Simulation summary

## gaseous 4-MeC6H4NH2⁺, doublet, cation of: 4-methylaniline
ωB97X-D3(BJ) results
Hirshfeld charge on the NH2 group: 0.33 e
least positive Hirshfeld charge on one C atom that bears no H: 0.08 e
most positive Hirshfeld charge on one C atom that bears no H: 0.11 e
Hirshfeld charge on each CH group: 0.08 e
Hirshfeld charge on the CH3 group: 0.15 e
Hirshfeld spin population on the NH2 group: 0.28